Simulation summary

BeSe₂ in Pa3̄, under an applied pressure of 2 GPa by rMS-RPBEl => enthalpy with the Pnnm phase taken as zero -28.49 meV per atom
Al₂CoCu₃Hf₂ in P3m1, uniaxially strained by -1.6% along [112̄0] by MACE-MPA-0 (machine-learned potential) => volume per atom 15.0 Å³/atom
FeNi₈Pt₃ in P2/m, -3% equibiaxial strain in (100) by GGA-PBEsol => longest Pt–neighbour distance in the first coordination sphere 2.609 Å, ε⊥ (normal to the (100) plane) 3.250 %
La2S2HF in Pmma by PET-MAD-S 1.6+D3(BJ) (machine-learned potential) => volume per atom 18.6 Å³/atom